First-principles data

DD-RSH-CAM run on NaPtO6I [P312] finished: calculated band gap = 5.5 eV